First-principles data

PBEsol gives hexagonal Ta2Ti3C2N3 in P-6m2, #187 an elastic tensor component C13 of 100.5 GPa, an elastic tensor component C33 of 757.6 GPa, an elastic tensor component C44 of 59.79 GPa, a highest spin moment of any atom of 0.124 μB, a ν_VRH of 0.301 and a vL (polycrystal) of 7.037 km/s.
LDA predicts that tetragonal CuInSe2 (copper indium diselenide) in P-4m2, #115 (remark: doubtful: it includes the strain energy of another functional's geometry) has a relative total energy (I-42d phase taken as zero) of 3.78 meV/atom.
PBEsol gives monoclinic sodium indium gallium iodide NaIn2GaI4 in P2/m, #10 (-1.5% uniaxial strain along [001]) a V/N of 36.2 A^3/atom.
LDA gives orthorhombic scandium vanadium boride ScVB4 in Immm, #71 a calculated energy gap of 0.00 eV.
r²SCAN gives SnSi3 in Cmcm (remark: without LO-TO splitting) a maximum zone-center phonon frequency (no LO-TO splitting) of 477 cm^-1.
MACE-MPA-0 (machine-learned potential) gives orthorhombic Pd-Sn compound PdSn2 in Pnnm, #58 a compression modulus of 68 GPa.
PBEsol gives SrMgTe2 in R-3m a lowest Γ-point phonon frequency excluding acoustic modes (imaginary reported as negative) of 82.20 cm^-1, an average high-frequency dielectric constant of 7.426, a direction-averaged lattice contribution to the thermal conductivity at room temperature of 2.401 W m-1 K-1, a phonon thermal conductivity perpendicular to the c-axis at room temperature of 2.127 W m-1 K-1, a phonon thermal conductivity along the c-axis at room temperature of 2.949 W m-1 K-1 and a direction-averaged lattice contribution to the thermal conductivity at room temperature with every element isotopically pure of 2.430 W m-1 K-1.
PBEsol gives tetragonal InB4PAs4 in I-4, #82 a transverse elastic wave velocity in the polycrystal of 4.145 km/s and a ΘD (elastic) of 548.8 K.
LDA predicts that tetragonal Ti-Sn compound TiSn in I4/mmm, #139 has a V/N of 20.5 A^3/atom.
PBEsol predicts that MgCN2 in R-3m (-1.6% uniaxial strain along [11-20]) has a calculated smallest direct gap of 4.526 eV.
r²SCAN+SOC gives orthorhombic ordered Al1.5Ga0.5CO in Fmm2, #42 (+1.6% uniaxial strain along [010], other dimensions held) an energy difference ΔE with respect to the unstrained lattice of 2.604 meV/atom and an axial stress under uniaxial loading (tensile positive) of 4.482 GPa.
HISS gives cubic Ta-Al-Ru compound TaAlRu4 in F-43m, #216 (remark: without LO-TO splitting) a maximum zone-center phonon frequency (no LO-TO splitting) of 352 cm^-1.
MACE-MPA-0+D3(BJ) (machine-learned potential) predicts that tetragonal As3S3O2 in I4/mmm, #139 has a lowest Γ-point phonon frequency excluding acoustic modes (imaginary reported as negative) of -147.7 cm^-1.
r²SCAN gives monoclinic indium hafnium oxide In2Hf2O7 in C2/m, #12 a formation enthalpy of -2.73 eV atom⁻¹.
r²SCAN+D3(BJ) gives monoclinic ordered AsSbSe0.5S0.5Te2 in P2/m, #10 a mean bond length between the As site and its 6 nearest neighbours of 2.861 Å.
LDA predicts that SnPb2CGe2 in I-4m2 has a density of states within about 0.2 eV of the Fermi energy of 0.268 states/eV per atom.
r²SCAN predicts that tetragonal Mg-Nb-Ni compound MgNb2Ni3 in P4/mmm, #123 (-0.8% biaxial strain in the (001) plane) has an out-of-plane strain ε⊥ for the (001) orientation of 0.842 %.
LDA predicts that rhombohedral Y-Pt-Cu compound Y2Pt3Cu in R-3m, #166 (on the lattice of Y2Ru3Cu) has a density of states within about 0.2 eV of the Fermi energy of 0.537 states/eV per atom.
HSE06 gives rhombohedral ordered BaGa0.5Al0.5 in R3m, #160 (+3% biaxial strain in the (0001) plane) a V/N of 43.1 A^3/atom.
PBEsol predicts that CaHfPt2 in P4/mmm has a lowest Γ-point phonon frequency excluding acoustic modes (imaginary reported as negative) of 76.56 cm^-1, a phonon contribution to the basal-plane electrical resistivity at room temperature of 12.82 micro-ohm cm, a phonon resistivity ρph parallel to c at room temperature of 18.38 micro-ohm cm, an electron-phonon coupling strength λ of 0.340 and an electronic mean free path ℓ at room temperature of 8.956 nm.
r²SCAN gives rhombohedral barium palladium selenide Ba2PdSe in R-3m, #166 a CBM effective mass of 0.32 m0.
HSE06 gives tetragonal ordered TiSi0.5Sn0.5 in I-4m2, #119 (on the lattice of Ti2AlSn) a lowest Γ-point phonon frequency excluding acoustic modes (imaginary reported as negative) of 69.42 cm^-1.
r²SCAN gives tetragonal ordered BeSn0.5Ge0.5P2 in I-4, #82 (-0.5% biaxial strain in the (001) plane) an energy difference ΔE with respect to the unstrained lattice of 0.472 meV/atom and a mean in-plane stress (negative in compression) of -0.818 GPa.
rev-vdW-DF2 gives rhombohedral hafnium gold carbide Hf2AuC in R3m, #160 (on the lattice of Nb2AuC) a density of states within about 0.2 eV of the Fermi energy of 0.809 states/eV per atom and an avg. Fermi velocity vF of 3.193 10⁵ m/s.